Q: What does PBEsol at r2SCAN's lattice give for the aluminum–hydrogen complex ($\mathrm{Al_{Ga}}$–$\mathrm{H_{i}}$) in GaN (q = +1, point group Cs)?
A: The H–N bond length at the defect is 1.024 angstrom and the average distance between the defect Al atom and 4 neighboring N atoms is 1.893 angstrom.

Q: What does DFT-r2SCAN give for the aluminum–hydrogen complex ($\mathrm{Al_{Si}}$–$\mathrm{H_{i}}$) in β-Si$_3$N$_4$ (P6$_3$/m) (charge state 0, C1 symmetry)?
A: The H–N bond length at the defect is 1.060 angstrom, the H···A distance (A = nearest acceptor faced by the defect H, here N) is 1.678 angstrom and the net spin magnetic moment is 0 μ_B.

Q: What does RPBE at r2SCAN's lattice give for the scandium–hydrogen complex ($\mathrm{Sc_{Al}}$–$\mathrm{H_{i}}$) in AlN (q = +1, point group Cs)?
A: The H–N bond length at the defect is 1.038 angstrom and the H···A distance (A = nearest acceptor faced by the defect H, here N) is 2.132 angstrom.

Q: What does RPBE give for the magnesium–hydrogen complex ($\mathrm{Mg_{B}}$–$\mathrm{H_{i}}$) in h-BN (experimental lattice parameters, charge state 0, Cs symmetry)?
A: The H–N bond length at the defect is 1.026 angstrom and the H···A distance (A = nearest acceptor faced by the defect H, here N) is 2.162 angstrom.